Simulation summary

| Compound | Space group | System | Theory | Result |
|---|---|---|---|---|
| CdMg2ZnTe4 (cadmium magnesium zinc telluride) | Pmm2, orthorhombic | - | DFT (PBEsol) | mean atomic volume 32.2 Å³ per atom |
| Sc5In3N8 | Amm2 | neutral Li interstitial, 32-atom cell | hybrid DFT (HSE06) | calculated largest energy gap near the Fermi level 2.041 eV; calculated E_LUMO − E_HOMO 0.000 eV |
| intermetallic VRh7 | Fm-3m, cubic | neutral Rh-on-vanadium antisite defect (Rh_V), 32-atom cell, Rh-rich | r2SCAN+SOC | E_f -0.09 eV |
| intermetallic MgY2 | Cmcm, orthorhombic | - | hybrid DFT (HSE06) | density of electronic states g(E) within roughly 0.2 eV on either side of the Fermi level 0.899 states/eV per atom |